Task: estimate the r²SCAN+SOC result for the (001) face of LaPt2Ge in Pnma, #62 (8.8 Å film).
Answer: density of states within about 0.2 eV of the Fermi level 0.339 states/eV per atom